First-principles data

Within HISS, Fr2MoOCl5 [I4mm] is found to have a Θ_D (elastic) of 112.2 K.
Sn7C [P-43m] was studied in DFT-HSE06 (remark: doubtful: it includes the strain energy of another functional's geometry), where its formation enthalpy equals 0.45 eV/atom.